With r2SCAN meta-GGA, we obtain for HfTiZnGa (I-4m2) a sizes of spin moments (with spin-orbit coupling, Ti) of 0.70 μB.